compound & symmetry & case & method & remark & result \\
\hline
zinc-blende BAs & - & diffusion of the Si_B-V_B complex, doubly negative & r2SCAN & - & barrier to long-range migration in three dimensions 3.70 eV; highest transition-state energy among solute hops 1.78 eV \\
zinc-blende AlAs & - & interstitial vanadium diffusion, net charge 0, unpaired electrons: 5 & HSE06 & - & barrier to long-range migration in three dimensions 0.96 eV \\
4H-SiC & - & interstitial Fe diffusion, doubly positive & RPA+ on r2SCAN's orbitals & At the highest saddle the closed shell isn't the lowest electronic state; If the spin changes on the way, to 4 unpaired electrons, the barrier in r2SCAN could be as low as 2.48 eV; If the spin changes on the way, to 4 unpaired electrons, the barrier in HSE06 could be as low as 2.27 eV; If the spin changes on the way, to 2 unpaired electrons, the barrier in r2SCAN in the smaller cell could be as low as 2.63 eV; this method missed its lab check & (0 0 1) in-plane migration barrier 3.18 eV \\
omega-Zr & P6/mmm & migration of the Zr vacancy, path: the easiest & r2SCAN on a learned potential's paths & - & diffusion energy barrier 0.22 eV \\
double perovskite Ba2NiMoO6 & Fm-3m & O migration by the vacancy mechanism, charge: -2, path: the easiest & r2SCAN+U on a learned potential's paths & - & diffusion energy barrier 1.44 eV \\
zinc-blende InP & - & interstitial O diffusion, net charge 0 & HSE06 & - & E_mig for diffusion in three dimensions 2.48 eV \\
bulk 2H-WSe2 & - & interstitial Br diffusion, singly positive & HSE06 & - & energy barrier for migration within the (0 0 1) plane 0.25 eV \\
hexagonal BN & - & interstitial F diffusion, singly negative & r2SCAN & - & energy barrier for migration within the (0 0 1) plane 0.49 eV \\